KCrO2 (R-3m) by DFT-r2SCAN → density 4.28 g/cm³, energy above competing phases -55 meV/atom, cohesive energy 4.65 eV/atom
CrSeCl (P3m1, trigonal) by r2SCAN+rVV10 → density 4.30 g/cm³, energy above competing phases -12 meV/atom, cohesive energy 3.77 eV/atom
Ni3S2 (trinickel disulphide) (Im-3m, cubic), NM calculation by DFT-r2SCAN → density 6.11 g/cm³, cohesive energy 4.11 eV/atom, states at Fermi level 0.941 per eV per atom; vs measured: Ni3S2 (R32): cohesive energy = 4.3 eV per atom; Ni3S2 (heazlewoodite, R32): density = 5.867 g/cm³ (at STP)
CsClF2 (Ibam) by DFT-r2SCAN → density 3.69 g/cm³, cohesive energy 2.76 eV/atom
NiHfTe (P4/nmm, tetragonal) by DFT-PBE → density 9.41 g/cm³, energy above competing phases 265 meV/atom, cohesive energy 4.93 eV/atom, states at Fermi level 0.63 per eV per atom
SrBiF5 (C2/c, monoclinic) by DFT-PBE → density 6.14 g/cm³, energy above competing phases 12 meV/atom, cohesive energy 4.48 eV/atom
KCu4S4 (I4/mmm, tetragonal) by DFT-r2SCAN → density 4.18 g/cm³, cohesive energy 3.57 eV/atom, states at Fermi level 0.699 per eV per atom
Ca6LuPt3 (P63mc, hexagonal) by DFT-PBE → density 5.80 g/cm³, energy above competing phases 14 meV/atom, cohesive energy 3.96 eV/atom, states at Fermi level 0.50 per eV per atom
Fe2Ga2GeN5 (C2) by DFT-r2SCAN → density 5.75 g/cm³, energy above competing phases 57 meV/atom, cohesive energy 4.57 eV/atom, states at Fermi level 0.60 per eV per atom
LiNi2SbO6 (R3, rhombohedral) by r2SCAN+U → density 5.69 g/cm³, energy above competing phases 36 meV/atom
SrCdBiSb (Pnma, orthorhombic) by DFT-r2SCAN → density 7.06 g/cm³, cohesive energy 2.58 eV/atom, states at Fermi level 0.089 per eV per atom
BaEuSc2O5 (P4/mmm, tetragonal) by DFT-PBE → density 5.72 g/cm³, energy above competing phases 15 meV/atom, cohesive energy 6.25 eV/atom, states at Fermi level 0.47 per eV per atom
AgMgF5 (P-1, triclinic) by DFT-r2SCAN → density 4.04 g/cm³, energy above competing phases 21 meV/atom, cohesive energy 3.57 eV/atom
ErPt2Si2 (P4/nmm, tetragonal) by DFT-PBE → density 11.82 g/cm³, energy above competing phases -56 meV/atom, states at Fermi level 0.47 per eV per atom
cotunnite-type calcium dichloride (Pnma, orthorhombic) by r2SCAN+rVV10 → density 2.72 g/cm³, energy above competing phases 33 meV/atom, cohesive energy 4.39 eV/atom; vs measured: CaCl2 (Pnnm): cohesive energy = 4.23 eV per atom; CaCl2 (hydrophilite, Pnnm): density = 2.152 g/cm³ (given as specific gravity)
Li3TiCl6 (C2/m, monoclinic) by r2SCAN+U+rVV10 → density 2.37 g/cm³, energy above competing phases 3 meV/atom